Simulation summary

1. (10-12) YPdSb surface (#186): r²SCAN+rVV10 specific surface energy 1.2 J/m^2